Simulation summary

At the rev-vdW-DF2 level, W(110) with adsorbed CH3CHCHC shows a shortest C–W bond length between adsorbate and surface of 2.10 Å, a shortest H–W bond length between adsorbate and surface of 2.03 Å, a d_max(C-C) within the adsorbate of 1.51 Å and a longest C-H bond length in the adsorbate of 1.16 Å.